{"formula": "Si3H8* → SiH3SiH2* + SiH3* step on Si-terminated C54 TiSi2(111) at an F pre-coverage of 15.4 nm⁻²", "case": "1.36 nm² cell", "xc": "harmonic transition-state theory on r²SCAN+rVV10//rev-vdW-DF2", "remark": "the same calculation in rev-vdW-DF2 missed its lab check on clean surfaces' barriers; the layer has a lower arrangement that the search missed; the surface itself rearranges; counts from the reactant's rearranged layer; the top may be too high, as its layer is in a higher form than the reactant's; may include a further rebuilding of the surface; only an estimate, as no saddle converged", "log10 of the reaction probability per collision from the gas (300 °C, if the layer doesn't block it)": -27.7}
{"formula": "m-hafnium(IV) oxide", "case": "Sn_Hf–Si_Hf, charge +1, spin 1/2, about C1 symmetry, nucleus: O with 4 Hf at 2.14 to 2.31 Å, 2.48 Å from the atom with the most spin", "xc": "DD-PBE0 on HSE06 geometries", "isotropic ¹⁷O hyperfine coupling a [MHz]": -15.1, "axial ¹⁷O hyperfine coupling b (A∥ = a + 2b) [MHz]": -7.88, "quadrupole coupling eQVzz/h of ¹⁷O [MHz]": -0.81, "net spin on the atom (in its Voronoi cell) [electrons]": 0.044}
{"formula": "symmetric tilt grain boundary (11-21)[1-100] in hexagonal close-packed ruthenium", "case": "pulled along its normal at 0 K with the lateral lattice held, 40-site bicrystal 4.7 Å across at its narrowest with boundaries 13 Å apart, 450 eV cutoff, strain counted from the clean bicrystal's length, tension positive", "xc": "DFT-r2SCAN", "normal stress (at 0% strain) [GPa]": -0.2, "normal stress (at 3% strain) [GPa]": 14.7, "normal stress (at 6% strain) [GPa]": 25.5, "normal stress (at 9% strain) [GPa]": 32.7, "normal stress (at 12% strain) [GPa]": 35.3}
{"formula": "H-abstraction step Mo((CH3)3CN)2(N(CH3)2)2* → Mo((CH3)3CN)2(CH3NCH2)(N(CH3)2)* + H* on Mo(110) with a CO precoverage of 4.6 per nm²", "case": "1.75 nm² cell", "xc": "harmonic transition-state theory on RPBE//rev-vdW-DF2", "remark": "may be too fast, as any rise to the separated fragments isn't counted", "log10 of the forward rate constant in s⁻¹ (200 °C)": 9.7, "log10 of the forward rate constant in s⁻¹ (300 °C)": 10.3, "log10 of the forward rate constant in s⁻¹ (400 °C)": 10.8}
{"formula": "Si(100)-2×1 slab with one NH2 on every dimer atom on one side of the row and one H on every dimer atom on the other", "case": "reaction N-H* + Ti(NMe2)4 → N-Ti(NMe2)3* + HNMe2 (first ligand exchange), 1.18 nm² cell", "xc": "r²SCAN+rVV10", "zero-point correction to the activation barrier (from the adsorbed state) [eV]": -0.13, "zero-point correction to the transition-state energy (relative to the separated reactants) [eV]": -0.11, "zero-point correction to the adsorption energy before reaction [eV]": 0.02, "zero-point correction to the reaction energy (from the separated reactants to the separated products) [eV]": 0.03}
{"formula": "otherwise uncovered (10-10) surface of InN", "case": "reaction C2H5* + H* → C2H6(g) (recombinative desorption) at two bonded surface atoms (In-C2H5 and N-H), 1.61 nm² cell", "xc": "HSE06-D3(BJ)//r²SCAN+rVV10", "remark": "r2SCAN+rVV10 missed its lab check on barriers", "activation barrier [eV]": 2.46, "reverse barrier (from the adsorbed products) [eV]": 1.08}
{"formula": "gallium zinc oxide (amorphous, 1 Ga per 5 Zn)", "case": "Zn atom (neighbours O at 1.92, 1.97, 1.99 and 2.04 Å; nearest metal Ga at 2.87 Å; 5.03 Å from the defect) at an O vacancy holding one H (charge 0; as H on metal; the missing O was bonded to 1 Ga and 2 Zn; nearest metals Ga at 1.8 Å, Zn at 1.9 Å, Zn at 1.9 Å, Zn at 3.2 Å and Zn at 3.3 Å)", "xc": "LAK on r²SCAN geometries", "remark": "a learned potential made the glass; it may ionize in a larger cell; this form is never the stable one in HSE06", "net s spin on the atom (in its PAW sphere) [electrons]": 0.003, "net p spin on the atom (in its PAW sphere) [electrons]": 0.002, "net d spin on the atom (in its PAW sphere) [electrons]": 0.002}
{"formula": "HfO2:(Ba,Mo) in the polar Pca2₁ phase, on 3.12% and 3.12% of cation sites respectively", "case": "stress-free, one quasi-random Hf30BaMoO64 cell", "xc": "r²SCAN+rVV10", "mean Bader charge of Ba [e]": 1.54, "mean Bader charge of Hf [e]": 2.73, "mean Bader charge of Mo [e]": 2.84, "mean Bader charge of O [e]": -1.35}
{"formula": "CHCHCCHC on a tetragonal MoSi2(110) surface terminated by both Mo and Si atoms", "xc": "rev-vdW-DF2", "remark": "this method missed its lab check", "formation energy (against CH4(g) and H2(g)) [eV]": 5.32}
{"formula": "indium gallium oxide (amorphous, 1 In per 5 Ga)", "case": "Ga atom (bonded to 4 O; 3.15 Å from the defect) at interstitial H (charge -1; as H on metal; nearest metals Ga at 1.5 Å, In at 2.5 Å, Ga at 2.8 Å, Ga at 2.9 Å and Ga at 3.2 Å)", "xc": "LAK on r²SCAN geometries", "remark": "such values missed their lab check; a learned potential made the glass; usually not the lowest form at this charge", "quadrupole coupling C_Q of ⁷¹Ga [MHz]": 20.6}
{"formula": "fluorinated rutile SnO2(110), with 9.3 F per nm²", "case": "ligand transfer F* + TiCl4 → Cl* + TiFCl3, which hands Cl to a top Sn atom (originally bonded to 5 O and 1 F), 1.29 nm² cell", "xc": "rev-vdW-DF2//r²SCAN+rVV10", "remark": "not checked against measurements; sensitive to the slab's thickness", "adsorption energy before reaction (negative if bound) [eV]": -0.31, "reaction energy (from the separated reactants to the separated products) [eV]": -0.46, "reaction energy (from the separated reactants to the adsorbed products, before desorption) [eV]": -0.75, "desorption energy of the gaseous product [eV]": 0.29}
{"formula": "alpha-quartz silicon(IV) oxide", "sg": "P3221", "case": "Ge_Si–C_Si, net spin 1 μB at charge -1 and 0 μB at charge -2", "xc": "DD-r²SCAN", "remark": "one charge is never the lowest (negative U); the same atoms are lower as another defect; such values missed their lab check", "vertical emission energy if radiative (electron capture at charge -1) [eV]": 0.20, "vertical photoionization energy (electron release from charge -2) [eV]": 4.30, "vertical emission energy if radiative (hole capture at charge -2) [eV]": 6.28, "vertical photoionization energy (hole release from charge -1) [eV]": 10.38}
{"formula": "cubic hafnium(III) nitride", "sg": "Fm-3m", "case": "germanium diffusion via vacancies, on Hf's site, paired with a vacancy of Hf", "xc": "DFT-r2SCAN", "remark": "not checked against measurements; activation energies built on it missed their lab check", "migration barrier (in all three dimensions) [eV]": 3.08, "top of the highest hop in which the guest moves (above the lowest guest-vacancy pair) [eV]": 0.55}
{"formula": "diamond(100)-(2×1), with one F on each dimer atom", "case": "etch step H(g) → H (on its neighbour C), with the surface's C-C parted (the first reaction of H• near the C-C back bond of (*C)2(*CF)CF), 1.01 nm² cell", "xc": "transition-state theory on RPBE//r²SCAN+rVV10", "remark": "r2SCAN+rVV10 missed its lab check on barriers; a higher saddle may lie on the way; another bond may react more easily; semilocal DFT tends to lower or remove radicals' barriers", "log10 of the rate of crossing the barrier in s⁻¹ (from the gas at 1 Torr, per free site, 25 °C)": -25.9, "log10 of the rate of crossing the barrier in s⁻¹ (from the gas at 1 Torr, per free site, 250 °C)": -12.8, "log10 of the rate of crossing the barrier in s⁻¹ (from the gas at 1 Torr, per free site, 600 °C)": -5.8}
{"formula": "reaction Cu(cyclo[CH2CH2CHCHCH2CHCHCH])* → Cu* + cyclo[CH2CH2CHCHCH2CHCHCH]* on Al/Cu-terminated θ-CuAl2(101)", "xc": "rev-vdW-DF2", "remark": "this method puts whole depositions too far uphill", "reaction energy (each species adsorbed separately) [eV]": 0.00}
{"formula": "OH/H-terminated Ge(100)-(2×1), one OH and one H per dimer with the OH all on one side of the row, with 1.6 OH per nm² replaced by F", "case": "removal of one surface atom as GeF2(g), 1.28 nm² cell", "xc": "RPBE//r²SCAN+rVV10", "remark": "not checked against measurements; an upper bound", "removal energy (at the easiest site found, with any ligands taken from the surface) [eV]": 2.17}